Computed values

With DFT (r2SCAN), we obtain for Cl_O-doped Zn2SnO4 (P4122) at 1.56% O-site occupancy, 7.7×10²⁰ cm⁻³ (periodic array of neutral dopants, site beside 3 Zn and 1 Sn, at the undoped r2SCAN lattice, site symmetry 1) (remark: not checked against measurements) a mean nearest-neighbor distance of Cl of 2.432 Å, a shortest nearest-neighbor distance of Cl of 2.367 Å, a longest nearest-neighbor distance of Cl of 2.480 Å, a displacement of Cl from the lattice site of 0.34 Å and a mean nearest-neighbor distance of the replaced atom in the undoped host of 2.042 Å.
Calculations on 2H-stacked WS2 (P63/mmc) in which chlorine substitutes for 1% of the sulfur atoms (impurity density 3.7×10²⁰ cm⁻³) (bulk layered crystal, periodic array of neutral dopants, at the undoped r2SCAN+rVV10 lattice, site symmetry m) with r2SCAN+rVV10 (remark: not checked against measurements; another form is close in energy, and other methods may prefer it) yield a mean nearest-neighbor distance of Cl of 2.590 Å, a shortest nearest-neighbor distance of Cl of 2.487 Å, a longest nearest-neighbor distance of Cl of 2.796 Å, a displacement of Cl from the lattice site of 0.27 Å, a magnetic moment per dopant of 1 μB and a mean nearest-neighbor distance of the replaced atom in the undoped host of 2.409 Å.